First-principles data

* 16-cation-layer free-standing (210) slab of NaCl-type MgO (Fm-3m), 2×1 supercell, 2 HF adsorbed on each surface per 39 Å² cell: one-shot HSE06 on r2SCAN+rVV10 orbitals and geometries (remark: this method missed its lab check; sensitive to the arrangement of H; the k-mesh can miss a band edge) ionisation potential from the bulk valence band maximum averaged over the two faces 7.17 eV
* a free-standing (111) film of 5 cation layers cut from polar orthorhombic (Pca21) ZrO2, polar axis c, with 1 NH3 taken up on each face per 46 Å² cell: one-shot HSE06 on r2SCAN+rVV10 orbitals and geometries (remark: not checked against measurements; sensitive to the arrangement of H; the k-mesh can miss a band edge) ionization energy (IE) of the surface toward which the polarization points 5.15 eV, ionization energy (IE) at the face with negative polarization charge 6.57 eV, electron affinity (positive polarization face) 0.99 eV, electron affinity (EA) on the face with negative polarisation charge 2.40 eV, theoretical VBM–CBM gap (counting any surface states) 4.16 eV
* a free-standing (010) film of 4 cation layers cut from polar orthorhombic (Pmn21) HfO2, indexed on a 3.4 × 5.1 × 3.8 Å cell, bare: r2SCAN+rVV10 (remark: not checked against measurements; the k-mesh can miss a band edge) mean ionization potential (IP) of the top and bottom surfaces 8.23 eV, depth of the conduction band minimum below the vacuum level, averaged over both faces 3.45 eV, theoretical VBM–CBM gap (counting any surface states) 4.78 eV
* free-standing wurtzite (P6_3mc) GaN(11-20) slab with 11 cation layers, without adsorbed species: one-shot HSE06 on r2SCAN+rVV10 orbitals and geometries (remark: this method missed its lab check; the k-mesh can miss a band edge) ionisation potential from the bulk valence band maximum averaged over the two faces 6.64 eV
* M-phase (P21/c) HfO2 (-111) film with 6 layers of metal ions and vacuum on both sides, bare, doped with 1 Y for Hf and 1 interstitial H per 44 Å² cell, dopants in the middle layers: r2SCAN+rVV10 (remark: not checked against measurements; the k-mesh can miss a band edge) ionization potential (IP) at the face with the higher vacuum level 6.84 eV, depth of the valence band maximum below the lower of the two surface vacuum levels 6.70 eV, E_vac − E_CBM at the surface with the higher vacuum level 2.66 eV, electron affinity of the surface with the lower vacuum level 2.52 eV, theoretical VBM–CBM gap (counting any surface states) 4.18 eV
* a free-standing (001) film of 10 cation layers cut from rutile (P42/mnm) SnO2, bare: one-shot HSE06 on r2SCAN+rVV10 orbitals and geometries (remark: not checked against measurements; the k-mesh can miss a band edge) mean ionization potential (IP) of the top and bottom surfaces 7.55 eV
* a free-standing (001) film of 6 cation layers cut from anatase (I41/amd) TiO2, 2×2 cell, with 3 × (O replaced by 2 F) on each face per 57 Å² cell: r2SCAN+rVV10 (remark: the same calculation in HSE06 missed its lab check; the k-mesh can miss a band edge) ionisation potential from the bulk valence band maximum averaged over the two faces 8.98 eV
* free-standing Hf0.5Zr0.5O2 slab (parent phase: non-polar orthorhombic Pbcn, orientation: (101), cation layers: 5), indexing cell: 4.9 × 5.7 × 5.2 Å, cation order: alternating Hf/Zr planes, adsorbates: none: r2SCAN+rVV10 (remark: the same calculation in HSE06 missed its lab check; it may have no barrier to the lower form; only metastable; the k-mesh can miss a band edge) IE from the bulk valence band edge (higher-E_vac face) 6.91 eV, bulk-based ionization potential (IP) of the surface with lower E_vac 6.54 eV
* a free-standing (101) film of 6 cation layers cut from tetragonal (P42/nmc) Hf0.5Zr0.5O2, indexed on a 3.6 × 3.6 × 5.2 Å cell, Hf and Zr in alternate planes, bare, doped with 2 Y for Hf and 1 O vacancy per 45 Å² cell, dopants in the middle layers: one-shot HSE06 on r2SCAN+rVV10 orbitals and geometries (remark: not checked against measurements; the doped film is only metastable; the k-mesh can miss a band edge) ionization potential (IP) at the face with the higher vacuum level 7.89 eV, depth of the valence band maximum below the lower of the two surface vacuum levels 7.41 eV, E_vac − E_CBM at the surface with the higher vacuum level 2.55 eV, electron affinity of the surface with the lower vacuum level 2.07 eV, theoretical VBM–CBM gap (counting any surface states) 5.34 eV
* (001) slab in vacuum with 6 cation layers cleaved from bulk θ-Al2O3 (space group C2/m), Miller indices referred to a 11.8 × 2.9 × 5.6 Å cell, 2×1 surface cell, 2 HF adsorbed per 34 Å² cell on each surface: r2SCAN+rVV10 (remark: not checked against measurements; sensitive to the arrangement of H; the k-mesh can miss a band edge) mean ionization potential (IP) of the top and bottom surfaces 8.29 eV, depth of the conduction band minimum below the vacuum level, averaged over both faces 2.49 eV, theoretical VBM–CBM gap (counting any surface states) 5.80 eV
* M-phase (P21/c) ZrO2 (-111) film with 6 layers of metal ions and vacuum on both sides, bare, doped with 1 Ge for Zr per 44 Å² cell, dopants in the outermost cation layer: one-shot HSE06 on r2SCAN+rVV10 orbitals and geometries (remark: not checked against measurements; the k-mesh can miss a band edge) ionisation energy I for the face near the dopant sites 7.47 eV, ionisation energy of the far face 7.61 eV, χ (dopant-side surface) 2.39 eV, electron affinity (E_vac − EC), far face 2.52 eV, theoretical VBM–CBM gap (counting any surface states) 5.08 eV
* a free-standing (0001) film of 4 cation layers cut from wurtzite (P63mc) ZnO, 2×2 cell, with 1 × (O²⁻ added on the positive face and O²⁻ taken off on the negative face) per 36 Å² cell: r2SCAN+rVV10 (remark: the same calculation in HSE06 missed its lab check; the k-mesh can miss a band edge) IP (bulk VBM, P⁺ surface) 6.74 eV, E_vac − E_VBM(bulk) at the negative polar surface 6.78 eV